First-principles data

La3B2C2N2 in C2/m, (100) in-plane biaxial strain of +0.5%; DFT (PBEsol); DOS near E_F (about ±0.2 eV): 0.226 states/eV per atom; strain energy per atom: 0.390 meV per atom; mean in-plane stress σ_∥ (positive = tensile): 0.899 GPa
BaRh3Sn2 in P6/mmm, (11-20) in-plane biaxial strain of -3%; DFT (r2SCAN); volume per atom: 20.5 Å³ per atom